Compound  Symmetry  System  Method  Remark  Result
InAg8Au2Sb  C2/m  at 10 GPa  r2SCAN  -  lattice constant a 8.114 Å; lattice constant b 8.071 Å; lattice constant c 6.513 Å; density 12.22 g/cm³; mean distance to the nearest neighbour 2.837 Å; shortest distance from Au to its first shell of neighbours 2.861 Å
NiAs-type IrSn  P63/mmc  at 6 GPa  PET-OMat-S (machine-learned potential)  without LO-TO splitting  top optical phonon 185 cm-1
SnAg2STeSe  Cc  -  PET-OMat-S (machine-learned potential)  -  shear modulus (Hill average) 11.90 GPa; Young's modulus (Hill average) 32.49 GPa; highest zone-centre vibration of the computed cell 268.4 cm⁻¹; energy of mixing from Ag2SnSSe2 and Ag2SnSTe2 in the Cmc21 structure 2.102 meV/atom; Poisson's ratio (Hill average) 0.365; longitudinal speed of sound in a polycrystal 3.208 km/s
AgSO4  P-1  +1.5% biaxial strain in the (010) plane  r2SCAN  -  longest distance from S to its first shell of neighbours 1.494 Å; strain normal to the (010) plane -1.497 %
AsSeCl  P3m1  -  HLE16  -  hole mass (harmonic mean over directions) 1.371 m_e
Sr2CaIn3Bi6  C2/m  +3% shear strain between [001] and [010]  r2SCAN  -  mean distance to the nearest neighbour 3.380 Å; shortest distance from Sr to its first shell of neighbours 3.499 Å; longest distance from Sr to its first shell of neighbours 3.643 Å
CaPdAg4  F-43m  -1% biaxial strain in the (111) plane  LDA  -  density of states within about 0.2 eV of the Fermi level 0.269 states/eV per atom
ScO2  P-1  +2% uniaxial strain along [001]  optB88-vdW  -  density of states within about 0.2 eV of the Fermi level 0.323 states/eV per atom
RbCdIrCl6  P312  -  TM  -  theoretical band gap 2.42 eV
LiCu2VSe3S  Cm  -  LDA  -  theoretical band gap 0.76 eV
TaZrMg2N4  P2/m  -  PBEsol  -  lowest optical phonon at the zone centre (negative if imaginary) 130.0 cm⁻¹
AlGa2N2P  P3m1  -  HSE06  -  density of states within about 0.2 eV of the Fermi level 0.043 states/eV per atom; shear modulus (Hill average) 76.16 GPa; Young's modulus (Hill average) 194.0 GPa; elastic constant C11 253.7 GPa; elastic constant C12 87.02 GPa; elastic constant C13 72.49 GPa